Calculated properties

At the r2SCAN level, KSb3O4Cl2 in Amm2 shows a density of states effective mass for electrons of 1.6 m0, a conduction band effective density of states Nc at 300 K of 5.2e+19 cm^-3, an energy separation to the next conduction band of 0.84 eV, a mh of 1.7 m0, a density of states effective mass of holes of 3.0 m0 and a hole effective density of states (Nv) at 300 K of 1.3e+20 cm^-3. According to r2SCAN+rVV10, Mn2Se3 in R-3m has a manganese electric field gradient (Vzz) of 1.05 ×10²¹ V/m², a Mn quadrupolar asymmetry parameter ηQ of 0.00, a Mn NQCC (absolute value) of 8.34 MHz and a highest Mn NQR frequency of 2.50 MHz.